When a ferroelectric o-phase (Pca21) ZrO2 (001) layer between two grounded Ti-terminated TiN (111) contacts (8 cation planes thick, rock-salt TiN strained to fit the film, abrupt single-domain model, polarization counted from cubic fluorite, with 1/2 O removed and 1/2 F added for each outermost cation at its top interface) is calculated with PBEsol on r2SCAN+rVV10 geometries (remark: not checked against measurements; a band edge is near the Fermi level in r2SCAN+rVV10, so carriers may spill into the film; electrons in the film probably pin an interface's barrier), the difference in electron barrier height averaged over both contacts (upward minus downward polarisation) is 0.22 eV.

We ran r2SCAN+rVV10 on a shorted capacitor of polar (Pca21) Hf0.5Zr0.5O2 (111) between Pt(111) electrodes (6 cation planes thick, ordered alloy, fcc Pt strained to fit the film, abrupt single-domain model, polarization counted from cubic fluorite, with 1/2 H added for each outermost cation at its top interface) (remark: not checked against measurements; an electrode reconstructed) and found that its difference in electron barrier height averaged over both contacts (upward minus downward polarisation) is 0.07 eV, its energy per unit area for upward polarization relative to downward is 0.06 J/m² and its top electrode (TE) bias at which neither polarisation direction is energetically favoured (first-order approximation) is -0.09 V.

When a shorted capacitor of polar (Pca21) Hf0.5Zr0.5O2 (001) on Ti-ended TiN(111) and under Ta-ended TaN(111) (8 cation planes thick, ordered alloy, rock-salt TiN and rock-salt TaN strained to fit the film, abrupt single-domain model, polarization counted from cubic fluorite) is calculated with PBEsol on r2SCAN+rVV10 geometries (remark: not checked against measurements; an electrode reconstructed), the difference in electron barrier height averaged over both contacts (upward minus downward polarisation) is 0.66 eV and the energy per unit area for upward polarization relative to downward is -0.42 J/m².

When ferroelectric orthorhombic (Pca2_1) Hf0.5Zr0.5O2(001) sandwiched between short-circuited Si-terminated CoSi2(001) electrodes (8 cation planes thick, ordered alloy, fluorite-type CoSi2 strained to fit the film, abrupt single-domain model, polarization counted from cubic fluorite, with 1 O added for each outermost cation at its top interface) is calculated with RPBE on r2SCAN+rVV10 geometries (remark: not checked against measurements; the electrode is strained by up to 5.1%; an electrode reconstructed), the difference in electron barrier height averaged over both contacts (upward minus downward polarisation) is -0.13 eV and the energy per unit area for upward polarization relative to downward is -0.20 J/m².

We ran LDA on r2SCAN+rVV10 geometries on a shorted capacitor of polar (Pca21) Hf0.5Zr0.5O2 (001) between Mo(110) electrodes (8 cation planes thick, ordered alloy, bcc Mo strained to fit the film, abrupt single-domain model, polarization counted from cubic fluorite, with V in place of all the outermost cations and 1/2 O added for each outermost cation at its top interface) (remark: not checked against measurements; sensitive to spin) and found that its difference in electron barrier height averaged over both contacts (upward minus downward polarisation) is 0.14 eV.

We ran RPBE on r2SCAN+rVV10 geometries on the Mo/o-HfO2/Mo stack in short circuit ((001)-oriented Pca2_1 film, (110)-oriented metal) (8 cation planes thick, bcc Mo strained to fit the film, abrupt single-domain model, polarization counted from cubic fluorite, with 1/2 O removed for each outermost cation at its top interface) (remark: not checked against measurements) and found that its difference in electron barrier height averaged over both contacts (upward minus downward polarisation) is -0.67 eV and its energy per unit area for upward polarization relative to downward is 0.30 J/m².

We ran PBEsol on r2SCAN+rVV10 geometries on a wurtzite-phase Al0.67Sc0.33N (0001) layer between two grounded Ru (0001) contacts (8 cation planes thick, ordered alloy with zigzag chains of the rarer cation, hcp Ru strained to fit the film, abrupt single-domain model, with 2/3 N added for each outermost cation at its top interface) (remark: not checked against measurements) and found that its difference in electron barrier height averaged over both contacts (upward minus downward polarisation) is -0.21 eV and its energy per unit area for upward polarization relative to downward is -1.90 J/m².

We ran TASK on r2SCAN+rVV10 geometries on the Pt(111)/wz-Al0.67Sc0.33N(0001)/Pt(111) heterostructure under short-circuit conditions (8 cation planes thick, ordered alloy with zigzag chains of the rarer cation, fcc Pt strained to fit the film, single domain, with 1/3 O added for each outermost cation at its top interface) (remark: not checked against measurements; an interface reacted) and found that its difference in electron barrier height averaged over both contacts (upward minus downward polarisation) is -0.61 eV.

When the Mo(110)/wz-Al0.67Sc0.33N(0001)/Mo(110) heterostructure under short-circuit conditions (8 cation planes thick, ordered alloy with zigzag chains of the rarer cation, bcc Mo strained to fit the film, single domain, with Si in place of all the outermost cations at its top interface) is calculated with RPBE on r2SCAN+rVV10 geometries (remark: not checked against measurements; an interface reacted), the difference in electron barrier height averaged over both contacts (upward minus downward polarisation) is 0.42 eV and the energy per unit area for upward polarization relative to downward is -0.25 J/m².